Calculated properties

* monoclinic Ba2Bi2O5 (barium bismuth oxide) in P2_1/c, (100) surface: r²SCAN+rVV10 valence band maximum below the vacuum level 5.00 eV
* cubic Pb16HfTi15O48 (lead hafnium titanium oxide) in Fm-3m: r²SCANh net magnetic moment μ 0.00 Bohr magnetons per atom
* Mg2HgS3 in Fdd2: the Wannier-Mott model (on r²SCAN's masses and permittivity) (remark: by the Wannier-Mott model) calculated exciton binding energy E_b accounted for in the optical band gap 0.11 eV
* orthorhombic CaCoC2 (calcium cobalt carbide) in Amm2: r2SCAN average volume per atom 12.6 A^3/atom
* hexagonal SrRh3Zn2 intermetallic in P6/mmm, (21-30) surface: r²SCAN+rVV10 E_surf 1.74 J/m^2
* Co13Pd2 in P-1: r2SCAN site magnetic moment (max.) 2.09 Bohr magnetons, magnetization 1.74 T, magnitude of the spin polarisation P at the Fermi energy 68 %, magnetic energy difference ΔE = E_other − E_FM (lowest-energy other order) 68 meV per magnetic atom
* orthorhombic Cs2GeTe4 in Pnma: r²SCAN+rVV10 average volume per atom 39.6 A^3/atom
* tetragonal AlAgGeSe4 in I-4: HSE06 calculated minimum direct energy gap 2.50 eV
* trigonal BaCdAl4O8 (barium cadmium aluminum oxide) in P-31m: HSE06 average volume per atom 12.5 A^3/atom
* monoclinic BaMg3Pt2 intermetallic in C2/m: r2SCAN mass density 7.31 g/cc, formation energy ΔE_cp relative to the most competing phases 28 meV per atom, cohesive energy 3.81 eV per atom, electronic density of states at the Fermi level N(E_F) 0.39 per eV per atom
* Cu2MgSiSe4 in Pmn21: r²SCANh formation energy per atom -0.70 eV per atom
* ZrAl3-type Pd3In in I4/mmm, (112) surface: r2SCAN E_surf 1.49 J/m^2
* B2 ZnCu (210) surface: r²SCAN+rVV10 E_surf 1.81 J/m^2
* triclinic FeSi4P4 in P1, temperature: 300: r2SCAN r2SCAN-BTE phonon thermal conductivity at 300 K, maximised over all directions 48.70 W m⁻¹ K⁻¹, average LTC at 300 K excluding isotope scattering, from r2SCAN Boltzmann transport calculations 44.88 W m⁻¹ K⁻¹, fractional four-phonon contribution to the inverse lifetime of heat-carrying phonons at 300 K from Boltzmann transport theory at the r2SCAN level 2.6 %, MFP below which phonons contribute 50% of κ_lat at 300 K (r²SCAN, BTE) 153.3 nm, κ_ph,a (300 K, r2SCAN BTE) 45.38 W m⁻¹ K⁻¹, BTE-calculated b-direction phonon thermal conductivity κ_ph at 300 K in r2SCAN 44.15 W m⁻¹ K⁻¹
* tetragonal GaSr2O3Br in P4/nmm: r2SCAN average volume per atom 17.0 A^3/atom
* orthorhombic La6Ir3Pd intermetallic in Amm2: r2SCAN formation energy per atom -0.67 eV per atom
* rhombohedral InSb2Te4 in R-3m: r²SCAN+rVV10 interlayer sliding barrier 2.42 meV/Å^2, barrier height for layer gliding (at the higher-barrier gap where there are two) 2.42 meV/Å^2
* CaZn3O4 in Pm-3m: r2SCAN mass density 5.79 g/cc, formation energy ΔE_cp relative to the most competing phases 174 meV per atom, cohesive energy 4.09 eV per atom
* BaCaGaF7 in P2/c: r2SCAN average volume per atom 13.9 A^3/atom
* tetragonal Cu2CdSnTe4 (copper cadmium tin telluride) in I-4: r2SCAN net magnetic moment μ 0.00 Bohr magnetons per atom
* triclinic Cu4O9As2 (010) surface in P-1: r2SCAN E_surf 0.25 J/m^2
* CsAgZrTe3 in Cmcm: r²SCAN+rVV10 B_0 29 GPa
* rhombohedral Ca2Al7 intermetallic in R-3m: r2SCAN mass density 2.46 g/cc, formation energy ΔE_cp relative to the most competing phases 23 meV per atom, cohesive energy 3.48 eV per atom, electronic density of states at the Fermi level N(E_F) 0.40 per eV per atom
* monoclinic Zn11ZrMo12O48 (zinc zirconium molybdenum oxide) in C2: r²SCANh mass density 5.75 g/cc
* hexagonal Zr2TiGaC2 (zirconium titanium gallium carbide) in P6_3/mmc: r2SCAN average volume per atom 14.7 A^3/atom
* tetragonal Sr4Bi2O (strontium bismuth oxide) in I4mm, tin replacing bismuth (Sn_Bi): the study of a defect (r²SCAN+rVV10, along one configuration coordinate) defect emission linewidth (FWHM) at T = 300 K 0.26 eV, Huang–Rhys parameter S of the defect center 10.5
* PN5S3F2 in R3m, (41-50) surface: r²SCAN+rVV10 E_surf 0.12 J/m^2
* InSbSe in Pnma: r²SCAN+rVV10 weighted surface energy of the Wulff shape 0.56 J/m^2, fractional area of the dominant set of symmetry-equivalent faces on the Wulff polyhedron 49 %, Wulff shape flatness 1.42, particle elongation (Gibbs–Wulff construction) 1.1, Wulff shape sphericity Ψ 0.889, formation energy of a 5-nanometer particle -0.318 eV per atom
* orthorhombic Sm2GeB2O8 in Pbcn: r2SCAN mass density 6.13 g/cc, formation energy ΔE_cp relative to the most competing phases -14 meV per atom
* CaCuIn5 in P4/mmm: r2SCAN formation energy per atom -0.25 eV per atom
* monoclinic Rh8PdSr7Te8O48 in C2: r2SCAN shear modulus G 47 GPa, elastic modulus (E) 123 GPa
* orthorhombic Sr2CuZn2 intermetallic in Cmcm, (010) surface: RPBE (remark: relaxed again to a volume 10% larger than its try's) E_ads(H) from RPBE -0.17 eV